Calculated properties

[transition-state theory on HSE06-D3(BJ)//r2SCAN+rVV10] non-crystalline SiO2 with 4.1 surface OH groups per square nanometer, reaction Ru(C6H6)(chd) → Ru(C6H6)* + chd (with further changes of bonds; Ru(C6H6)(chd) = (benzene)(1,3-cyclohexadiene)ruthenium), in-plane cell area 1.45 nm², pressure of the gas 10 Pa (remark: r2SCAN+rVV10 missed its lab check on sticking probabilities; a lower path may exist; one patch of a glass that a learned potential made; other bonds change too; the products lie above the transition state; the slab has a lower form): Arrhenius activation energy of the reaction from the adsorbed state at 250 °C = 1.74 eV, lg(k/s⁻¹) for the reaction starting from the adsorbed state, 250 °C = -4.0, log10 of the reaction probability at 250 °C = -11.7
[r2SCAN+rVV10 with HSE06 band edges] 2H-WS2 (P6_3/mmc), iron in an interstitial position (remark: a lower state may be missing; less sure for a partly filled d or f shell; a charge may not be stable): (0/−) CTL above the VBM = 1.38 eV, (0/−) CTL below the CBM = 0.20 eV, (−/2−) CTL above the VBM = 1.47 eV, (−/2−) CTL below the CBM = 0.11 eV
[rev-vdW-DF2] the reaction Cu(cyclo[CCH2CH2CHCHCH2CH2CH])* → Cu* + cyclo[CCH2CH2CHCHCH2CH2CH]* on Al-terminated θ-CuAl2(001) (remark: the saddle has no imaginary mode on a rigid slab; the surface itself rearranges): Cu-C bond length in the transition state (breaking bond) = 3.34 Å, total net Bader charge of the adsorbed species in the TS geometry = -3.02 e, change in forward activation energy on including zero-point energy = -0.01 eV
[LAK on r2SCAN geometries] amorphous oxide with a metal composition of In:Ga:Zn = 2:2:1, O atom (bonded to 3 In and 1 Zn; 3.57 Å from the defect) at interstitial H (charge -1; as H on metal; nearest metals Ga at 1.6 Å, In at 1.9 Å, Ga at 2.7 Å, Zn at 3.1 Å and Ga at 3.2 Å) (remark: such values missed their lab check; a learned potential made the glass; usually not the lowest form at this charge; the sign means little, as η is near 1): NQCC C_Q for ¹⁷O = 2.56 MHz
[r2SCAN+rVV10] substrate-free HfO2 film 8 cation layers thick, cut parallel to the (101) plane of the monoclinic P21/c crystal, nothing adsorbed on either face (remark: this method missed its lab check): cation interlayer relaxation Δd_1,2 vs. bulk (counted from the surface inward, top and bottom averaged) = -27.4 %, cation interlayer relaxation Δd_2,3 vs. bulk (counted from the surface inward, top and bottom averaged) = 18.1 %, cation interlayer relaxation Δd_3,4 vs. bulk (counted from the surface inward, top and bottom averaged) = -3.9 %, cation interlayer relaxation Δd_4,5 vs. bulk (counted from the surface inward, top and bottom averaged) = 3.4 %
[LAK on r2SCAN geometries] amorphous form of InGaZnO4, O atom (of a hydroxyl; neighbours Ga at 1.85 Å (which has 4 O), Ga at 2.01 Å (6 O); H at 1.006 Å; 1.01 Å from the defect) at interstitial H (charge -1; as a hydroxyl; nearest metals Ga at 2.2 Å, Ga at 2.5 Å, Ga at 2.7 Å, Zn at 2.8 Å and In at 3.0 Å) (remark: such values missed their lab check; a learned potential made the glass; metals trap two of the electrons, and in HSE06 such forms are almost never as stable as charge +1; includes a lasting rearrangement of the glass): NQCC C_Q for ¹⁷O = 5.54 MHz, asymmetry parameter η of the electric field gradient tensor = 0.26
[LDA] yttrium and fluorine co-doped monoclinic HfO2 (P21/c) with cation-site and anion-site dopant fractions of 12.5% and 6.25% respectively, zero stress, one Hf28Y4O60F4 special quasirandom structure (SQS): εr^S (static, mean) = 16.6, lowest principal static κ at fixed strain = 14.1, middle eigenvalue of the static dielectric tensor at fixed strain = 17.3, highest principal component of the static clamped-strain permittivity = 18.3
[RPBE on rescaled rev-vdW-DF2 geometries] Ga in place of one Ni atom 4.0 Å below the Ni/Si-terminated NiSi(111) surface, axes b < a < c (remark: the same calculation in rev-vdW-DF2 missed its lab check on pure metals): ΔE for host + GaH3(g) → host with Ga replacing one Ni + 3/2 H2(g) + Ni(s, ferromagnetic) = 1.11 eV
[r2SCAN] Σ89 (850)[001] symmetric tilt grain boundary in fcc Al: shortest Al-Al contact = 2.51 Å
[transition-state theory on optB88-vdW//r2SCAN+rVV10] clean (111) facet of Pt, reaction RuCpEt(CO)2 → Ru(C5H5)Et(CO)* + CO* (RuCpEt(CO)2 = dicarbonyl(cyclopentadienyl)(ethyl)ruthenium), in-plane cell area 1.07 nm², pressure of the gas 10 Pa (remark: r2SCAN+rVV10 missed its lab check on sticking probabilities; its electronic state is in doubt): lg(r_net / s⁻¹) per site, competing pathways excluded, T = 150 °C = 4.2, lg(r_net / s⁻¹) per site, competing pathways excluded, T = 250 °C = 4.0, lg(r_net / s⁻¹) per site, competing pathways excluded, T = 350 °C = 3.7, lg(r_net / s⁻¹) per site, competing pathways excluded, T = 450 °C = 2.8
[r2SCAN-D4/SMD//B3LYP-D4] aqueous cleavage of the Si-O bond of Si(CH2Cl)(OH)2-OSiH3 (a cluster model of a low-k film or a silane's monolayer) by HF with H3O⁺, associative route in 1 M pre-associated etchant with 3 extra explicit solvent waters (remark: this method missed its lab check): ΔG(separated reactants → product complex) at 25 °C = 13.5 kJ/mol
[ωB97M-V//ωB97X-D3(BJ)] gas-phase dissociative ionization e⁻ + IrCp(CO)(PMe3) → Ir(CO)(PMe3) + Cp⁺ + 2 e⁻ (remark: not checked against measurements): 0 K thermochemical limit for the reaction = 12.27 eV
[r2SCAN+rVV10] monolayer H-terminated Si(110) (one H per top Si atom) after adsorbing 2.4 HF molecules per nm², periodic surface cell, 1.25 nm² in area (remark: a rebuilt layer, which a real surface needn't reach; this method missed its lab check on level shifts): highest occupied state of the slab's upper half relative to the vacuum level = -5.33 eV, local LUMO energy in the slab's upper half (vacuum level as zero) = -4.02 eV
[rev-vdW-DF2] H–O bond cleavage in adsorbed OH on Mo(111), leaving H* and O* (remark: this method missed its lab check): activation energy (Ea) relative to the adsorbed reactant state = 0.87 eV
[RPBE on rescaled r2SCAN geometries] orthorhombic MoN (Pnma), H bound to the N vacancy (remark: not checked against measurements): log₁₀ cv for 50% H trapping at 100 °C (cv in vacancies per host atom) = -31.8, log₁₀ cv for 50% H trapping at 400 °C (cv in vacancies per host atom) = -17.8, log₁₀ cv for 50% H trapping at 800 °C (cv in vacancies per host atom) = -11.4
[HSE06-D3(BJ)//r2SCAN+rVV10] a-Si2N2O (1.7 NH2 nm⁻², 3.4 OH nm⁻², 3.4 NH nm⁻²), etch step (*NH)2(*O)Si(OH) + HCl(g) → (*NH)(*O)SiCl(OH) + *NH2 (HCl breaking the Si-N back bond), Si site, starting coordination 2 O (1.62, 1.66 Å) + 2 N (1.70, 1.73 Å), rupture of the 1.73 Å bond, lateral cell area 1.18 nm² (remark: its edge-sharing tetrahedra may be unusually reactive; one patch of a glass that a learned potential made; one site of one small amorphous model; the surface is metastable, as it has a lower form): computed electronic gap of the thin slab model with surface-bound products, counting surface states = 4.97 eV